DFT results

Task: estimate the DFT-HSE06 result for the (010) surface of Al2AsSb (Pmc21) (14.4 Å film).
Answer: calculated smallest direct gap 1.278 eV

Task: estimate the MACE-MPA-0+D3(BJ) (machine-learned potential) result for a sheet of TeAsI (P21/m) (4 layers).
Answer: cleavage energy 0.36 J/m²

Q: What does DFT-PBEsol give for SrNi$_{2}$Ga$_{2}$ (Cmme, orthorhombic)?
A: The density of states within about 0.4 eV of the Fermi level is 0.610 states/eV per atom.

Task: estimate the DFT-r2SCAN result for ordered Ba$_{0.75}$Ca$_{0.25}$Te$_{0.75}$Se$_{0.25}$ (Amm2, orthorhombic).
Answer: volume 39.5 Å³ per atom